At the r²SCAN with HSE06 band edges level, Ca vacancy in Ba2CaTeO6 (space group Fm-3m) shows a transition level above valence band (-1/-2) of 1.18 eV and a transition level below conduction band (-1/-2) of 4.05 eV.

According to HSE06, a selenium monovacancy in In3 Sb1 Se6 (space group P2$_{1}$/m) (at (0.64, 0.25, 0.06) on a 2e lattice site) (remark: further charges may be stable; By its imaginary polar vibration the perfect crystal would distort at 0 K, and these numbers are for the undistorted form) has a transition level above valence band (+2/0) of 0.59 eV and a transition level below conduction band (+2/0) of 0.54 eV.

According to r²SCAN with HSE06 band edges, N on O's site in beta-Li3TaO4 (space group C2/c) (site 8f at 0.17 0.38 0.86) has a transition level above valence band (+3/+2) of 1.12 eV, a transition level below conduction band (+3/+2) of 5.09 eV, a transition level above valence band (0/-1) of 2.10 eV and a transition level below conduction band (0/-1) of 4.11 eV.

At the PBE0 level, a substitutional zirconium impurity at the scandium site next to a substitutional zirconium impurity at the scandium site in cubic Sc$_{2}$O$_{3}$ shows a transition level above valence band (+2/0) of 5.12 eV, a transition level above valence band (0/-1) of 5.90 eV and a transition level above valence band (-1/-2) of 6.00 eV.

At the r²SCAN with HSE06 band edges level, chlorine at an interstitial site in anatase (TiO$_{2}$) (remark: further charges may be stable) shows a transition level above valence band (+3/+1) of 1.70 eV, a transition level below conduction band (+3/+1) of 1.94 eV, a transition level above valence band (+1/-1) of 2.21 eV and a transition level below conduction band (+1/-1) of 1.42 eV.

According to HSE06, a substitutional niobium impurity at the tungsten site in In6 O12 W1 (space group R-3) has a transition level above valence band (+1/-1) of 1.19 eV and a transition level below conduction band (+1/-1) of 2.56 eV.

At the HSE06 level, a substitutional fluorine impurity at the oxygen site in La2 O6 Pd1 Zn1 (space group P2$_{1}$/c) (at (0.34, 0.21, 0.05) on a 4e lattice site) shows a transition level above valence band (+1/0) of 1.83 eV, a transition level below conduction band (+1/0) of 1.11 eV, a transition level above valence band (0/-1) of 2.78 eV and a transition level below conduction band (0/-1) of 0.16 eV.

At the r²SCAN+rVV10 with HSE06 band edges level, a barium monovacancy in Au1 Ba1 La1 S2 Se1 (space group Cmcm) shows a transition level above valence band (-1/-2) of 0.39 eV and a transition level below conduction band (-1/-2) of 2.04 eV.

According to r²SCAN with HSE06 band edges, antisite germanium on the nitrogen sublattice in Ge2 N2 O1 (space group Cmc2$_{1}$) has a transition level above valence band (0/-1) of 2.39 eV and a transition level below conduction band (0/-1) of 2.04 eV.

At the HSE06 level, a substitutional oxygen impurity at the arsenic site in ordered BeSnAs$_{1.5}$P$_{0.5}$ (space group C2) (multiplicity 4, Wyckoff letter c, fractional position 0.25, 0.74, 0.7) (remark: further charges may be stable) shows a transition level above valence band (+1/-1) of 0.18 eV, a transition level below conduction band (+1/-1) of 1.19 eV, a transition level above valence band (-1/-2) of 1.19 eV and a transition level below conduction band (-1/-2) of 0.17 eV.

According to HSE06, O vacancy in Ba3MoO6 (space group C2/m) (remark: further charges may be stable; The perfect crystal gains by a distortion that a defect or a carrier set off in another calculation, so it is probably unstable at 0 K, and these numbers are for the undistorted form) has a transition level above valence band (+2/+1) of 2.93 eV and a transition level below conduction band (+2/+1) of 0.38 eV.

At the r²SCAN with HSE06 band edges level, K on C's site in 4H-SiC (space group P63mc) (site 2b at 1/3 2/3 0.44) (remark: further charges may be stable) shows a transition level above valence band (0/-1) of 2.60 eV, a transition level below conduction band (0/-1) of 0.54 eV, a transition level above valence band (-1/-2) of 2.89 eV and a transition level below conduction band (-1/-2) of 0.25 eV.

According to r²SCAN with HSE06 band edges, Cr on Sn's site in Ti3Sn7O20 (space group Cmmm) (site 4l at 0 0.5 0.1) has a transition level above valence band (+2/+1) of 0.51 eV, a transition level below conduction band (+2/+1) of 3.20 eV, a transition level above valence band (+1/0) of 1.19 eV, a transition level below conduction band (+1/0) of 2.52 eV, a transition level above valence band (0/-1) of 1.74 eV and a transition level below conduction band (0/-1) of 1.97 eV.

At the r²SCAN+rVV10 with HSE06 band edges level, a substitutional manganese impurity at the holmium site in Cd1 Cs1 Ho1 Te3 (space group Cmcm) (remark: 4f levels left out) shows a transition level above valence band (0/-1) of 0.58 eV and a transition level below conduction band (0/-1) of 1.61 eV.

At the PBE0 level, a substitutional carbon impurity at the oxygen site in cassiterite (SnO$_{2}$) (remark: C_O(+4) may not be converged; the host may rearrange around C_O(+4)) shows a transition level above valence band (+4/+2) of 1.85 eV.

According to DD-RSH-CAM, a phosphorus monovacancy in ordered BeGeAs$_{1.5}$P$_{0.5}$ (space group C2) has a transition level above valence band (+1/0) of 0.38 eV, a transition level below conduction band (+1/0) of 0.96 eV, a transition level above valence band (0/-1) of 0.76 eV and a transition level below conduction band (0/-1) of 0.58 eV.

According to HSE06, an oxygen self-interstitial in Fr3 Lu1 O8 P2 (space group P-3m1) has a transition level above valence band (+1/0) of 1.10 eV, a transition level below conduction band (+1/0) of 4.98 eV, a transition level above valence band (0/-1) of 3.46 eV, a transition level below conduction band (0/-1) of 2.62 eV, a transition level above valence band (-1/-2) of 4.55 eV and a transition level below conduction band (-1/-2) of 1.53 eV.

According to HSE06, C on As's site in Al5As3S3 (space group Pmm2) (site 1c at 0.5 0 0.26) has a transition level above valence band (0/-1) of 0.08 eV and a transition level below conduction band (0/-1) of 2.23 eV.

At the HSE06 level, a substitutional silicon impurity at the aluminum site next to a substitutional oxygen impurity at the arsenic site in zinc-blende AlAs shows a transition level above valence band (+2/+1) of 0.31 eV, a transition level below conduction band (+2/+1) of 1.78 eV, a transition level above valence band (+1/0) of 0.68 eV and a transition level below conduction band (+1/0) of 1.41 eV.

According to r²SCAN with HSE06 band edges, interstitial O in MgZn3O4 (space group Pmn21) has a transition level above valence band (+1/0) of 0.85 eV, a transition level below conduction band (+1/0) of 2.35 eV, a transition level above valence band (0/-2) of 2.91 eV and a transition level below conduction band (0/-2) of 0.29 eV.

At the r²SCAN+rVV10 with HSE06 band edges level, Ga vacancy in MgGa2Se2S2 (space group R-3m) (remark: further charges may be stable) shows a transition level above valence band (+2/+1) of 0.04 eV, a transition level below conduction band (+2/+1) of 2.34 eV, a transition level above valence band (+1/-1) of 1.05 eV, a transition level below conduction band (+1/-1) of 1.32 eV, a transition level above valence band (-1/-3) of 1.87 eV and a transition level below conduction band (-1/-3) of 0.51 eV.

According to HSE06, copper at an interstitial site next to a substitutional calcium impurity at the aluminum site in sapphire (Al$_{2}$O$_{3}$) (remark: the host may rearrange around Ca_Al–Cu_i(-2)) has a transition level above valence band (0/-2) of 7.40 eV and a transition level below conduction band (0/-2) of 0.71 eV.

According to DD-RSH-CAM, a nitrogen monovacancy in N6 Zn1 (space group P2$_{1}$/c) (at (0.41, 0.57, 0.82) on a 4e lattice site) has a transition level above valence band (+1/0) of 4.66 eV, a transition level below conduction band (+1/0) of 2.33 eV, a transition level above valence band (0/-1) of 5.76 eV and a transition level below conduction band (0/-1) of 1.23 eV.

At the HSE06 level, Er on Cu's site in CuMg2AlSe4 (space group I-42m) (remark: 4f levels left out) shows a transition level above valence band (+2/+1) of 2.05 eV, a transition level below conduction band (+2/+1) of 0.66 eV, a transition level above valence band (+1/0) of 2.26 eV and a transition level below conduction band (+1/0) of 0.46 eV.